We ran HSE06 hybrid DFT on the Ti-Cd-Mg compound TiCdMg2 (P4/mmm) and found that its ΔEf is 0.1 eV/atom. We ran HSE06 hybrid DFT on the sodium lithium calcium chloride NaLiCa2Cl6 (R3) ((2,2) superlattice) and found that its ΔEf is -2.3 eV/atom. We ran r2SCAN meta-GGA on the Cu-In compound Cu3In (P6_3/mmc) and found that its density of states within about 0.4 eV of the Fermi energy is 0.296 states/eV per atom. When HfRh2AsP (P3m1) (3 + 3 superlattice) is calculated with r2SCAN meta-GGA, the atomic volume is 16 Å3/atom. We ran PET-OMat-S (machine-learned potential) on ordered Hf0.5Zr0.5N (P6_3/mmc) and found that its elastic stiffness constant C44 is 161.1 GPa, its VRH Poisson's ratio is 0.225, its vL (polycrystal) is 6.591 km s⁻¹, its polycrystalline shear wave velocity is 3.925 km s⁻¹ and its elastic-constant Debye temperature TD is 565.6 K. We ran GGA-PBEsol on Cd2TeSSe4 (C2/m) ((2,2) superlattice) (remark: doubtful: the k-mesh, or the interpolation on it, may be too coarse) and found that its density of states within about 0.4 eV of the Fermi energy is 0.172 states/eV per atom. We ran GGA-PBEsol on the Ti-Nb-Cu-Al compound TiNbCu4Al2 (P4/mmm) ((2,2) superlattice) and found that its magnetic moment per atom is 0.1 Bohr magnetons per atom. We ran HSE06 hybrid DFT on CuRuAl2 (P4/mmm) (2 + 2 superlattice) (remark: doubtful: it includes the strain energy of another functional's geometry) and found that its ΔEf is -0.6 eV/atom. When Rb2HfF4Br2 (C2/m) is calculated with r2SCAN meta-GGA, the ΔEf is -3.2 eV/atom. When the Sc-Au-Cu-Cd compound Sc4AuCu2Cd (R-3m) is calculated with HSE06 hybrid DFT, the calculated bandgap is 0.0 eV. When Fe2Pt3Ni (P4/mmm) is calculated with AM05, the density of states within about 0.4 eV of the Fermi energy is 1.155 states/eV per atom, the spin polarisation of the electronic states near the Fermi level is -30.76 % and the largest local spin magnetic moment μ_spin is 2.919 μ_B. We ran MACE-MPA-0 (machine-learned potential) on the Ta-Cu-Au-Ga compound Ta8CuAuGa2 (P422) ((1,1) superlattice) and found that its ΔEf is -0.1 eV/atom.